When hydroxylated β-Ga2O3(010), with 5.8 terminal OH and 5.8 bridging OH per nm², after replacing 8.7 OH per nm² by Br (1.37 nm² cell) is calculated with HSE06//r²SCAN+rVV10 (remark: a rebuilt layer, which a real surface needn't reach), the vacuum level offset between the modified and unmodified surfaces (modified minus unmodified), referenced to the bulk-like region of the slab is 1.85 eV.
We ran r²SCAN ΔSCF on r²SCAN+rVV10 geometries on an F atom (bonded to H, and to Ru of the surface; donating an H bond to O) of intact adsorbed HF on Ru(0001), with a quarter layer of O in hcp hollows (2×2) (coverage 0.99 per nm²) (remark: its lab check passed, but had no case like this) and found that its F 1s BE (vs. EF, one-point calibration to experiment) is 686.45 eV.